Task: estimate the r²SCAN+rVV10 result for orthorhombic Fr2Pd3S6U (Fmmm, No. 69).
Answer: Pd 4d PDOS per atom integrated over occupied states 8.9, DOS-weighted average of E − E_VBM over occupied Pd 4d states -3.24 eV, U 6d PDOS per atom integrated over occupied states 2.5, U 5f PDOS per atom integrated over occupied states 2.8, DOS-weighted average of E − E_VBM over occupied U 5f states -0.88 eV and S 3p PDOS per atom integrated over occupied states 4.6

Task: estimate the DFT (r2SCAN) result for tetragonal CaP3Rh4 (P4/mmm, No. 123).
Answer: E_f -1.00 eV per atom